Simulation summary

Ba$_2$ScBiO$_2$Te$_3$ (Cm, #8) by TPSS (remark: doubtful: it includes the strain energy of another functional's geometry) => energy of mixing from Ba2Bi2O2Te3 and Ba2Sc2O2Te3 in the C2/m structure 8.848 meV/atom